the gas-phase reaction Si(NMe2)3(OPh) → Si(NMe2)3 + OPh was studied in a collision-limit estimate on PBE0-D3(BJ) (remark: not checked against measurements), where its log10 k∞ (s⁻¹), upper bound, 200 °C equals -25.3, its log10 k∞ (s⁻¹), upper bound, 300 °C equals -17.2 and its log10 k∞ (s⁻¹), upper bound, 400 °C equals -11.5.

the gas-phase reaction MnH(CO)5 → MnH(CO)4 + CO was studied in a collision-limit estimate on PBE0-D3(BJ) (remark: not checked against measurements), where its log10 k∞ (s⁻¹), upper bound, 200 °C equals -2.1, its log10 k∞ (s⁻¹), upper bound, 300 °C equals 1.5 and its log10 k∞ (s⁻¹), upper bound, 400 °C equals 4.1.

Within a collision-limit estimate on ωB97M-V//PBE0-D3(BJ), the gas-phase reaction CaCl2 → CaCl + Cl (remark: not checked against measurements) is found to have a log10 k∞ (s⁻¹), upper bound, 200 °C of -38.1, a log10 k∞ (s⁻¹), upper bound, 300 °C of -28.6 and a log10 k∞ (s⁻¹), upper bound, 400 °C of -21.9.

the gas-phase reaction BHBr2 → BBr2 + H was studied in a collision-limit estimate on ωB97M(2)//PBE0-D3(BJ) (remark: not checked against measurements), where its log10 k∞ (s⁻¹), upper bound, 200 °C equals -31.3, its log10 k∞ (s⁻¹), upper bound, 300 °C equals -22.9 and its log10 k∞ (s⁻¹), upper bound, 400 °C equals -17.0.

the gas-phase reaction Zr(NMe2)(OiPr)3 → Zr(OiPr)3 + NMe2 was studied in a collision-limit estimate on ωB97M(2)//PBE0-D3(BJ) (remark: not checked against measurements), where its log10 k∞ (s⁻¹), upper bound, 200 °C equals -18.7, its log10 k∞ (s⁻¹), upper bound, 300 °C equals -11.8 and its log10 k∞ (s⁻¹), upper bound, 400 °C equals -7.0.

Within a collision-limit estimate on CCSD(T)//PBE0-D3(BJ), the gas-phase reaction Ru(CO)4(PF3) → Ru(CO)3(PF3) + CO (remark: not checked against measurements) is found to have a log10 k∞ (s⁻¹), upper bound, 200 °C of 2.8, a log10 k∞ (s⁻¹), upper bound, 300 °C of 5.4 and a log10 k∞ (s⁻¹), upper bound, 400 °C of 7.2.

Within a collision-limit estimate on ωB97M(2)//PBE0-D3(BJ), the gas-phase reaction Si(NMe2)3(NEtMe) → Si(NMe2)2(NEtMe) + NMe2 (remark: not checked against measurements) is found to have a log10 k∞ (s⁻¹), upper bound, 200 °C of -25.4, a log10 k∞ (s⁻¹), upper bound, 300 °C of -17.4 and a log10 k∞ (s⁻¹), upper bound, 400 °C of -11.7.

Within a collision-limit estimate on CCSD(T)//PBE0-D3(BJ), the gas-phase reaction TiCpI3 → TiCpI2 + I (remark: not checked against measurements) is found to have a log10 k∞ (s⁻¹), upper bound, 200 °C of -6.9, a log10 k∞ (s⁻¹), upper bound, 300 °C of -2.5 and a log10 k∞ (s⁻¹), upper bound, 400 °C of 0.6.